First-principles data

gas-phase conversion of GeCl4 to GeCl3OCHO via protonolysis by HCOOH with release of HCl / ωB97X-D3(BJ) / Ge-O distance (new bond in the first product) 1.80 Å / Ge-O Mayer bond order (new bond in the first product) 1.01 / Hirshfeld charge on the Ge in the first product 0.49 e / H-Cl distance (new bond in the second product) 1.28 Å / H-Cl Mayer bond order (new bond in the second product) 0.99
first intermediate in the aqueous cleavage of the Ge-O bond of Ge(OH)3-OSiH3 (a cluster model of SiGe's oxide) by H2SO4, 3 further explicit waters, etchant at 1 mol/L, its parts already together, associative path; at this point: adduct / B3LYP-D4/C-PCM / Ge-O distance (bond to the leaving group) 1.768 Å
second intermediate in the aqueous cleavage of the Ge-O bond of Ge(OH)3-OH by H3PO4, 3 further explicit waters, etchant at 1 mol/L, associative path; at this point: adduct / B3LYP-D4/C-PCM / Ge-O distance (bond to the leaving group) 2.123 Å
the fourth intermediate in the aqueous cleavage of the Ge-O bond of Ge(OH)3-OSiH3 (a cluster model of SiGe's oxide) by two HF, 3 further explicit waters, etchant at 1 mol/L, its parts already together, associative path; at this point: adduct / B3LYP-D4/C-PCM / Ge-O distance (bond to the leaving group) 2.020 Å
TS1 for Ge-O hydrolysis of Ge(OGeH3)(OH)2-OGeH3 (GeO2 cluster model) in water, 3 further explicit waters, in pure water, associative path; at this point: Ge-O forms / B3LYP-D4/C-PCM / Ge-O distance (bond to the leaving group) 1.788 Å / magnitude of the imaginary frequency 65 cm-1 / Ge-O distance (forming bond) 2.470 Å / angle between the forming bond and the bond to the leaving group 175 degrees
second transition state in the aqueous cleavage of the Ge-O bond of Ge(OH)3-OSiH3 (a cluster model of SiGe's oxide) by NH2OH (by its O), 3 further explicit waters, etchant at 1 mol/L, associative path; at this point: Ge-O breaks and H transfer / B3LYP-D4/C-PCM / Ge-O distance (bond to the leaving group) 2.269 Å / magnitude of the imaginary frequency 122 cm-1
the first intermediate in the aqueous cleavage of the Ge-O bond of Ge(OH)3-OH by HF2⁻, 3 further explicit waters, etchant at 1 mol/L, associative path; at this point: adduct / B3LYP-D4/C-PCM / Ge-O distance (bond to the leaving group) 1.816 Å / Ge-F distance (new bond) 1.895 Å / angle between the new bond and the bond to the leaving group 89 degrees
sixth transition state in the aqueous cleavage of the Ge-O bond of Ge(OH)2F-OGe(OH)3 (a cluster model of GeO2) by HF, 3 further explicit waters, etchant at 1 mol/L, associative path; at this point: Ge-O breaks / B3LYP-D4/C-PCM / Ge-O distance (bond to the leaving group) 2.720 Å / magnitude of the imaginary frequency 37 cm-1
fifth intermediate in the aqueous cleavage of the Ge-O bond of Ge(OH)2F-OGe(OH)3 (a cluster model of GeO2) by HF, 3 further explicit waters, etchant at 1 mol/L, associative path; at this point: adduct / B3LYP-D4/C-PCM / Ge-O distance (bond to the leaving group) 2.059 Å
intermediate in the aqueous cleavage of the Ge-O bond of Ge(GeH3)3-OGeH3 (a cluster model of germanium's native oxide) by OH⁻, 3 further explicit waters, etchant at 1 mol/L, associative path; at this point: adduct / B3LYP-D4/C-PCM / Ge-O distance (bond to the leaving group) 2.030 Å
the first intermediate in the aqueous cleavage of the Ge-O bond of Ge(OH)F2-OGe(OH)3 (a cluster model of GeO2) by HF, 3 further explicit waters, etchant at 1 mol/L, associative path; at this point: adduct / B3LYP-D4/C-PCM / Ge-O distance (bond to the leaving group) 1.786 Å
third intermediate in the aqueous cleavage of the Ge-O bond of GeF3-OSiH3 (a cluster model of SiGe's oxide) by HF, 3 further explicit waters, etchant at 1 mol/L, associative path; at this point: adduct / B3LYP-D4/C-PCM / Ge-O distance (bond to the leaving group) 1.964 Å
the second intermediate in the aqueous cleavage of the Ge-O bond of Ge(OH)3-OGe(OH)3 (a cluster model of GeO2) by NH2OH (by its O), 3 further explicit waters, etchant at 1 mol/L, associative path; at this point: adduct / B3LYP-D4/C-PCM / Ge-O distance (bond to the leaving group) 2.072 Å
the second transition state in the aqueous cleavage of the Ge-O bond of Ge(OH)2F-OGe(OH)3 (a cluster model of GeO2) by HF, 3 further explicit waters, etchant at 1 mol/L, associative path; at this point: H transfer / B3LYP-D4/C-PCM / Ge-O distance (bond to the leaving group) 1.809 Å / magnitude of the imaginary frequency 554 cm-1
fourth transition state in the aqueous cleavage of the Ge-O bond of GeF3-OGe(OH)3 (a cluster model of GeO2) by HF with H3O⁺, 3 further explicit waters, etchant at 1 mol/L, its parts already together, associative path; at this point: Ge-O breaks and H transfer / B3LYP-D4/C-PCM / Ge-O distance (bond to the leaving group) 2.498 Å / magnitude of the imaginary frequency 58 cm-1
third intermediate in the aqueous cleavage of the Ge-O bond of GeF3-OGe(OH)3 (a cluster model of GeO2) by HF, 3 further explicit waters, etchant at 1 mol/L, associative path; at this point: adduct / B3LYP-D4/C-PCM / Ge-O distance (bond to the leaving group) 1.962 Å
first transition state in the aqueous cleavage of the Ge-O bond of Ge(OH)3-OSi(OH)3 (a cluster model of SiGe's oxide) by OH⁻, 3 further explicit waters, etchant at 1 mol/L, associative path; at this point: Ge-O forms and H transfer / B3LYP-D4/C-PCM / Ge-O distance (bond to the leaving group) 1.807 Å / magnitude of the imaginary frequency 658 cm-1 / Ge-O distance (forming bond) 2.072 Å / angle between the forming bond and the bond to the leaving group 87 degrees
second intermediate in the aqueous cleavage of the Ge-O bond of Ge(OH)2F-OGe(OH)3 (a cluster model of GeO2) by HF with H3O⁺, 3 further explicit waters, etchant at 1 mol/L, its parts already together, associative path; at this point: adduct / B3LYP-D4/C-PCM / Ge-O distance (bond to the leaving group) 1.966 Å
second transition state in the aqueous cleavage of the Ge-O bond of Ge(OH)3-OSi(OH)3 (a cluster model of SiGe's oxide) by HF2⁻, 3 further explicit waters, etchant at 1 mol/L, associative path; at this point: Ge-O breaks and H transfer / B3LYP-D4/C-PCM / Ge-O distance (bond to the leaving group) 2.119 Å / magnitude of the imaginary frequency 120 cm-1
the third intermediate in the aqueous cleavage of the Ge-O bond of Ge(OH)F2-OGe(OH)3 (a cluster model of GeO2) by HCl, 3 further explicit waters, etchant at 1 mol/L, its parts already together, associative path; at this point: adduct / B3LYP-D4/C-PCM / Ge-O distance (bond to the leaving group) 2.042 Å / Ge-Cl distance (new bond) 2.261 Å / angle between the new bond and the bond to the leaving group 91 degrees
second intermediate in the aqueous cleavage of the Ge-O bond of Ge(OH)3-OGeH3 (a cluster model of GeO2) by HF with H3O⁺, 3 further explicit waters, etchant at 1 mol/L, its parts already together, associative path; at this point: adduct / B3LYP-D4/C-PCM / Ge-O distance (bond to the leaving group) 1.946 Å / Ge-F distance (new bond) 1.866 Å / angle between the new bond and the bond to the leaving group 180 degrees
third transition state in the aqueous cleavage of the Ge-O bond of GeF3-OSiH3 (a cluster model of SiGe's oxide) by F⁻, 3 further explicit waters, etchant at 1 mol/L, associative path; at this point: 2 H transfers / B3LYP-D4/C-PCM / Ge-O distance (bond to the leaving group) 1.959 Å / magnitude of the imaginary frequency 604 cm-1
second transition state in the aqueous cleavage of the Ge-O bond of GeH(GeH3)2-OH (a cluster model of germanium) by F⁻, 3 further explicit waters, etchant at 1 mol/L, associative path; at this point: H transfer / B3LYP-D4/C-PCM / Ge-O distance (bond to the leaving group) 2.259 Å / magnitude of the imaginary frequency 381 cm-1
second activated complex formed when an aqueous HF2⁻ ion cleaves the germanium–oxygen bond of the GeO2 model compound Ge(OH)3-OGeH3, 3 further explicit waters, etchant at 1 mol/L, associative path; at this point: H transfer / B3LYP-D4/C-PCM / Ge-O distance (bond to the leaving group) 1.913 Å / magnitude of the imaginary frequency 547 cm-1
first intermediate in the aqueous cleavage of the Ge-O bond of GeCl3-OGeH3 (a cluster model of GeO2) by F⁻, 3 further explicit waters, etchant at 1 mol/L, associative path; at this point: adduct / B3LYP-D4/C-PCM / Ge-O distance (bond to the leaving group) 1.795 Å / Ge-F distance (new bond) 1.853 Å / angle between the new bond and the bond to the leaving group 90 degrees
second transition state in the aqueous cleavage of the Ge-O bond of Ge(GeH3)3-OH (a cluster model of germanium) by HF with H3O⁺, 3 further explicit waters, etchant at 1 mol/L, its parts already together, associative path; at this point: Ge-O breaks and H transfer / B3LYP-D4/C-PCM / Ge-O distance (bond to the leaving group) 2.507 Å / magnitude of the imaginary frequency 239 cm-1
first intermediate in the aqueous cleavage of the Ge-O bond of Ge(OH)3-OSiH3 (a cluster model of SiGe's oxide) by acetic acid, 3 further explicit waters, etchant at 1 mol/L, associative path; at this point: adduct / B3LYP-D4/C-PCM / Ge-O distance (bond to the leaving group) 1.792 Å
intermediate in the aqueous cleavage of the Ge-O bond of Ge(OH)2F-OSiH3 (a cluster model of SiGe's oxide) by OH⁻, 3 further explicit waters, etchant at 1 mol/L, associative path; at this point: adduct / B3LYP-D4/C-PCM / Ge-O distance (bond to the leaving group) 1.872 Å
gaseous Ge(OH)⁻, triplet, anion of: hydroxogermanium / ωB97X-D3(BJ) / Ge-O distance 1.896 Å
fourth transition state in the aqueous cleavage of the Ge-O bond of Ge(OH)3-OGe(OH)3 (a cluster model of GeO2) by acid hydrolysis with H3O⁺, 3 further explicit waters, etchant at 1 mol/L, associative path; at this point: Ge-O breaks / B3LYP-D4/C-PCM / Ge-O distance (bond to the leaving group) 2.380 Å / magnitude of the imaginary frequency 76 cm-1
fourth transition state in the aqueous cleavage of the Ge-O bond of GeF3-OSiH3 (a cluster model of SiGe's oxide) by HCl, 3 further explicit waters, etchant at 1 mol/L, its parts already together, associative path; at this point: H transfer / B3LYP-D4/C-PCM / Ge-O distance (bond to the leaving group) 2.072 Å / magnitude of the imaginary frequency 509 cm-1
TS2 of the aqueous Ge(OH)3-OGeH3 + HF + H3O⁺ reaction (Ge–O cleavage, cluster model of GeO2), 3 further explicit waters, etchant at 1 mol/L, its parts already together, associative path; at this point: 2 H transfers / B3LYP-D4/C-PCM / Ge-O distance (bond to the leaving group) 1.845 Å / magnitude of the imaginary frequency 480 cm-1